| Formula | Case | Method | Remark | Result |
|---|---|---|---|---|
| electron-impact ionization of the gaseous pyridine adduct of W(CO)4 yielding the pyridine cation, neutral W(CO)4 and 2 electrons | py: pyridine | ωB97M-V//ωB97X-D3(BJ) | not checked against measurements | thermochemical threshold energy at 0 K 10.84 eV |
| initially bare amorphous HfO2, then with 7.5 HBr per nm² added | recoil ejection of Br from the surface, kick along the outward normal to the Br atom, which has no covalent bonds to the surface and lies 2.23 Å below the highest atom, 1.19 nm² cell at 0 K, one trajectory after a recoil of 5.44 eV | r2SCAN molecular dynamics | a learned potential made the glass | kinetic energy of the Br along the normal (at 14.8 fs) 5.11 eV; kinetic energy of the Br along the normal (at 29.8 fs) 4.53 eV; kinetic energy of the Br along the normal (at 44.8 fs) 3.97 eV; kinetic energy of the Br along the normal (at 61.3 fs) 3.41 eV; kinetic energy of the Br along the normal (at 79.3 fs) 2.93 eV; kinetic energy of the Br along the normal (at 98.8 fs) 2.53 eV |
| clean Si(001)-2×1 | band of the bend of H bonded to Si and Sn (the higher in wavenumber of 2 such; one mode per cell) at the reacting site after the step SnH4(g) → SnH3* + H* (at neighbouring atoms of two dimers in one row (bare Si and bare Ge)), 2.4 nm² cell | rev-vdW-DF2 | the product may have lower forms | harmonic wavenumber 637 cm-1 |
| one Br atom on free-standing graphene with a single C vacancy whose 3 rim atoms are replaced by N | - | r2SCAN+rVV10 | r2SCAN+rVV10 missed the one such barrier measured; bonds of the sheet break open | energy relative to the free atom (at the transition state for passing through) 5.44 eV; energy relative to ½ Br2 (at the transition state for passing through) 6.60 eV; energy relative to an adatom on the pristine sheet (at the transition state for passing through) 6.18 eV |